Computed values

Q: What does DFT-r2SCAN give for the $\mathrm{Ir_{Si}}$ defect in quartz (SiO$_2$) (P3$_2$21) (in its lowest form at each charge) (remark: not checked against measurements)?
A: The P$_{min}$ (q = +1, E$_F$ at VBM), lowest principal value of the elastic dipole tensor P$_{ij}$ (P > 0 for expansion) is -4.1 eV, the intermediate principal value of the elastic dipole tensor (positive = expansive) for charge state +1, Fermi level at the VBM is 1.8 eV and the maximum eigenvalue of the elastic dipole tensor P$_{ij}$ for q = +1 and E$_F$ = E$_{VBM}$ (positive = expansive) is 4.2 eV.

Q: What does DFT-HSE06 give for Sb on Zn's site in wurtzite ZnO (P63mc) (in its lowest form at each charge) (remark: not checked against measurements)?
A: The P$_{min}$ (q = +1, E$_F$ at VBM), lowest principal value of the elastic dipole tensor P$_{ij}$ (P > 0 for expansion) is 7.2 eV, the intermediate principal value of the elastic dipole tensor (positive = expansive) for charge state +1, Fermi level at the VBM is 11.8 eV and the maximum eigenvalue of the elastic dipole tensor P$_{ij}$ for q = +1 and E$_F$ = E$_{VBM}$ (positive = expansive) is 12.3 eV.

Q: What does RPBE give for Cd on Ta's site in θ-TaN (P-6m2) (remark: not checked against measurements)?
A: The minimum principal component of the elastic dipole tensor (positive = expansive) is 3.8 eV, the intermediate eigenvalue of the elastic dipole tensor (positive for lattice expansion) is 10.8 eV and the largest principal value of the elastic dipole tensor (positive for lattice expansion) is 10.8 eV.

Q: What does DFT-HSE06 give for the $\mathrm{Fe_{Hf}}$ defect in m-HfO$_2$ (in its lowest form at each charge) (remark: the supercell may bias an open shell's anisotropy; not checked against measurements)?
A: The P$_{min}$ (q = -1, E$_F$ at VBM), lowest principal value of the elastic dipole tensor P$_{ij}$ (P > 0 for expansion) is -6.5 eV, the intermediate principal value of the elastic dipole tensor (positive = expansive) for charge state -1, Fermi level at the VBM is -2.9 eV and the maximum eigenvalue of the elastic dipole tensor P$_{ij}$ for q = -1 and E$_F$ = E$_{VBM}$ (positive = expansive) is 0.2 eV.

Task: estimate the DFT-PBEsol result for the $\mathrm{V_{W}}$-$\mathrm{Zn_{W}}$ complex in W (in the lowest form on its migration path) (remark: this method missed its lab check).
Answer: minimum principal component of the elastic dipole tensor (positive = expansive) -16.5 eV, intermediate eigenvalue of the elastic dipole tensor (positive for lattice expansion) -13.2 eV and largest principal value of the elastic dipole tensor (positive for lattice expansion) -13.2 eV

Task: estimate the DFT-HSE06 result for the $\mathrm{B_{i}}$ defect in rhombohedral LaAlO$_3$ (R$\bar{3}$c) (in the lowest form on its migration path) (remark: rough, as the host's stress is far from linear; a rival form or path lies close; depends on the cell's size; not checked against measurements).
Answer: P$_{min}$ (q = +3, E$_F$ at VBM), lowest principal value of the elastic dipole tensor P$_{ij}$ (P > 0 for expansion) 6.4 eV, intermediate principal value of the elastic dipole tensor (positive = expansive) for charge state +3, Fermi level at the VBM 15.1 eV and maximum eigenvalue of the elastic dipole tensor P$_{ij}$ for q = +3 and E$_F$ = E$_{VBM}$ (positive = expansive) 38.2 eV

Task: estimate the DFT-r2SCAN result for the $\mathrm{Al_{i}}$ defect in HfSiO$_4$ (I4$_1$/amd) (in the lowest form on its migration path) (remark: not checked against measurements).
Answer: P$_{min}$ (q = +3, E$_F$ at VBM), lowest principal value of the elastic dipole tensor P$_{ij}$ (P > 0 for expansion) 7.3 eV, intermediate principal value of the elastic dipole tensor (positive = expansive) for charge state +3, Fermi level at the VBM 11.0 eV and maximum eigenvalue of the elastic dipole tensor P$_{ij}$ for q = +3 and E$_F$ = E$_{VBM}$ (positive = expansive) 19.8 eV

Q: What does DD-r2SCAN give for the $\mathrm{Co_{Ge}}$ defect in rutile GeO$_2$ (P4$_2$/mnm) (in its lowest form at each charge) (remark: the supercell may bias an open shell's anisotropy; not checked against measurements)?
A: The P$_{min}$ (q = -2, E$_F$ at VBM), lowest principal value of the elastic dipole tensor P$_{ij}$ (P > 0 for expansion) is 8.2 eV, the intermediate principal value of the elastic dipole tensor (positive = expansive) for charge state -2, Fermi level at the VBM is 15.2 eV and the maximum eigenvalue of the elastic dipole tensor P$_{ij}$ for q = -2 and E$_F$ = E$_{VBM}$ (positive = expansive) is 16.4 eV.